compound, space group, method, result
InAl4SbAs4, R3m, MS2, mean atomic volume 25.2 Å³/atom
monoclinic VB3, "C2/m, No. 12", PET-OMat-S (machine-learned potential), ΔEf -0.48 eV/atom